Calculated properties

Task: estimate the DFT-PBEsol result for Mo2AlC MAX phase (P63/mmc).
Answer: V/N 13.0 Å3/atom

Q: What does DFT-r2SCAN give for TaAuZn2 (Fm-3m)?
A: The ΔHf is 0.18 eV atom⁻¹.

Q: What does HSE12s give for BaMgB2O5 (C2, monoclinic) ((100)-plane biaxial strain: -1%)?
A: The theoretical band gap is 6.49 eV.

Task: estimate the DFT-HSE06 result for AgFeSb (P4/nmm, tetragonal).
Answer: D(E) averaged from about 0.2 eV below to about 0.2 eV above EF 0.240 states/eV per atom, spin polarisation near the Fermi level 15.58 % and maximum atom-resolved spin moment 3.130 μB

Q: What does DFT-r2SCAN give for RaCaSeTe (R3m, rhombohedral)?
A: The lattice parameter a is 4.654 Å, the unit-cell edge length c is 23.09 Å, the calculated density is 5.438 g/cm3, the mean nearest-neighbor separation is 3.206 Å and the average bond length from Ca to its 6 closest atoms is 3.167 Å.

Task: estimate the DFT-PBEsol result for MgCdZn2Te3S (Cm, monoclinic).
Answer: ΔHf -0.56 eV atom⁻¹

Task: estimate the DFT-PBEsol result for BaMgTe2 (R3m, rhombohedral).
Answer: V/N 32.8 Å3/atom

Q: What does DFT-PBEsol give for CdHgZn2Se4 (R3m, rhombohedral)?
A: The V/N is 25.3 Å3/atom.

Q: What does DFT-PBEsol give for KCdSbBrF5 (P1, triclinic)?
A: The theoretical Eg (direct) is 3.780 eV.

Task: estimate the DFT-r2SCAN result for HfCrN (P4/nmm, tetragonal) (remark: without LO-TO splitting).
Answer: maximum zone-center phonon frequency (no LO-TO splitting) 566 1/cm

Q: What does HSE06+D3(BJ) give for TiMo2Se6 (P3m1, trigonal) ((0001)-plane biaxial strain: -0.5%)?
A: The D(E) averaged from about 0.2 eV below to about 0.2 eV above EF is 0.093 states/eV per atom, the energy difference ΔE with respect to the unstrained lattice is 0.702 meV atom⁻¹ and the mean in-plane stress (negative in compression) is -1.202 GPa.

Task: estimate the WC result for MgYPdAg (R3m, rhombohedral) (fixed MgLaPdAg cell).
Answer: theoretical band gap 0.00 eV

Task: estimate the DFT-PBEsol result for cesium hexabromotungstate(IV) (Cs2WBr6) (Fm-3m, cubic).
Answer: isotropic aggregate VP 2.025 km/s, vt (polycrystal) 1.130 km/s and Debye temperature from elastic wave velocities 117.2 K

Q: What does DFT-r2SCAN give for β-TaNO (P21/c) (+1% biaxial strain in the (001) plane)?
A: The maximum first-shell Ta–neighbour separation r_max is 2.184 Å and the out-of-plane strain ε⊥ for the (001) orientation is -0.724 %.

In experiments on CuGaS2 (I-42d), the electron mass is 0.13 m_e (phase-shift-difference).
Task: estimate the rVV10 result for CuAu-ordered CuGaS2 (P-4m2) (remark: doubtful: the gap is so narrow that the bands may be inverted).
Answer: CBM effective mass 0.07 m_e

Q: What does r²SCAN+rVV10 give for PtInF6 (C2/m, monoclinic)?
A: The lattice parameter a is 5.311 Å, the unit-cell parameter b is 8.138 Å, the unit-cell edge length c is 5.284 Å, the calculated density is 6.370 g/cm3, the mean nearest-neighbor separation is 1.997 Å and the β (conventional cell) is 104.6 degrees.